Calculated properties

Calculations on GaMgSc2 (Fm-3m, cubic) with DFT (r2SCAN) yield a bulk resistivity at room temperature of 26.8 μΩ cm.
Calculations on Ag2CoInPd (P3m1, trigonal) (+0.8% (0001) biaxial strain) with DFT (r2SCAN) yield a strain perpendicular to the (0001) plane of -0.698 %.
With PET-OMat-S+D3(BJ) (machine-learned potential), we obtain for Hg5S2Te3 (Imm2, orthorhombic) a formation enthalpy of -0.11 eV per atom.
Calculations on Rb2KZrOF5 (I4mm) with AM05 yield a formation enthalpy of -3.17 eV per atom.
With rev-vdW-DF2, we obtain for Rb6Cl2I3Br (C2) a hole effective mass (harmonic mean over directions) of 1.428 m_0.
With DFT (PBEsol), we obtain for As2Ga2InP (I-4m2, tetragonal) a lowest ω_opt(Γ) (< 0 if imaginary) of 55.08 1/cm, an orientation-averaged phonon thermal conductivity at 300 K of 16.88 W m-1 K-1, a κ_lat ⊥ c at 300 K of 18.21 W m-1 K-1 and an average κ_L at 300 K (isotopically pure) of 17.00 W m-1 K-1.
With DFT (PBEsol), we obtain for Co6Sc3TiZr2 (Cmmm, orthorhombic) (remark: doubtful: two programs disagree under PBEsol) a magnetic moment of 0.23 μB/atom.
Calculations on CdS2Sn (C2/m, monoclinic) (+2.4% (001) biaxial strain) with hybrid DFT (HSE06) yield a calculated electronic band gap of 0.29 eV.
Calculations on AtH2Li3 (I4/mmm, tetragonal) with DFT (PBEsol) yield a mean atomic volume of 14.6 A^3/atom.
With HSEsol, we obtain for CdSeTe2Zn2 (I-4m2, tetragonal) a calculated direct gap E_g,dir of 1.604 eV.
Calculations on beta-beryllium oxide (-1.2% (100) biaxial strain) with DFT (PBEsol) yield a total energy per atom referenced to zero strain of 2.867 meV per atom and a mean in-plane stress σ_∥ (positive = tensile) of -5.073 GPa.
With SCAN+rVV10, we obtain for GeZn2Zr (P4/mmm, tetragonal) an electronic DOS in a window of about ±0.2 eV centered on the Fermi energy of 0.278 states/eV per atom and an average band velocity magnitude at E_F of 8.184 10⁵ m/s.
With r2SCAN-L, we obtain for Mg3SSe2 (P3m1, trigonal) an average electron effective mass of 0.25 m_0.
With DFT (r2SCAN), we obtain for O3PdSr (P6322, hexagonal) (remark: without LO-TO splitting) a maximum zone-center phonon frequency (no LO-TO splitting) of 616 1/cm.
Calculations on Al2Au2S3Se (C2, monoclinic) with hybrid DFT (HSE06) yield a mean Au-site bond distance (CN = 4) of 2.629 angstrom.
Calculations on BaMgSr (Imma, orthorhombic) (constrained to the BaCaMg lattice) with hybrid DFT (HSE06) yield a calculated electronic band gap of 0.00 eV.
With RPA@r2SCAN, we obtain for PdTi4Zn (Cmmm, orthorhombic) a formation enthalpy of -0.32 eV per atom.
With PBEsol+D3(BJ), we obtain for AsCsZn (P-6m2, hexagonal) a hole effective mass (harmonic mean over directions) of 0.171 m_0.
With DFT-LDA, we obtain for AgI2K2ORb (I4mm, tetragonal) a mean atomic volume of 31.0 A^3/atom.
With PET-MAD-S 1.6 (machine-learned potential), we obtain for CNbSiZr (P-3m1, trigonal) a bulk modulus of 170 GPa.
With hybrid DFT (HSE06), we obtain for CHf3N3Zr (Amm2, orthorhombic) a calculated electronic band gap of 0.00 eV.
Calculations on beta-magnesium pyrophosphate (C2/m, monoclinic) with HISS yield a calculated electronic band gap of 8.75 eV.
With DFT (r2SCAN), we obtain for hafnon (hafnium silicate) (at 20 GPa) a change in cell volume of -6.775 %.
Calculations on As3AuO8 (C2/m, monoclinic) with hybrid DFT (HSE06) yield a calculated direct gap E_g,dir of 2.275 eV.
With DFT (r2SCAN), we obtain for NNiSn3 (Cmcm, orthorhombic) (remark: without LO-TO splitting) a maximum zone-center phonon frequency (no LO-TO splitting) of 308 1/cm.
With DFT (PBEsol), we obtain for Al4As4InP (R3m, rhombohedral) a hole effective mass (harmonic mean over directions) of 0.242 m_0, a polycrystalline shear modulus in the Voigt-Reuss-Hill approximation of 37.23 GPa, a polycrystalline Young's modulus (Hill) of 95.05 GPa, an elastic stiffness coefficient c11 of 127.4 GPa and an elastic stiffness coefficient c12 of 45.80 GPa.
With r2SCAN+SOC, we obtain for GaSc3SeTe5 (Pm, monoclinic) (remark: doubtful: it includes the strain energy of another functional's geometry) a formation enthalpy of -1.19 eV per atom.
Calculations on Bi2In2OS5 (P1, triclinic) (-2.25% (010) biaxial strain) with CHGNet 0.3.0 (machine-learned potential) yield a mean atomic volume of 23.5 A^3/atom.
With vdW-DF2, we obtain for Br3CsCuFr3 (Amm2, orthorhombic) a mean atomic volume of 53.7 A^3/atom.
Calculations on BaGa2Se2Te2 (Cccm) with DFT (PBEsol) yield a formation enthalpy of -0.91 eV per atom.
Calculations on HgZn3Te2S2 (Cm) with DFT (r2SCAN) yield an average electron effective mass of 0.12 m_0.
With DFT (PBEsol), we obtain for Sc3MnPb2 (P-3m1) a polycrystalline Poisson's ratio ν (Hill average) of 0.402, a polycrystalline longitudinal sound velocity of 3.424 km s⁻¹, a polycrystalline shear wave velocity of 1.389 km s⁻¹ and a Debye temperature derived from elastic moduli of 169.0 K.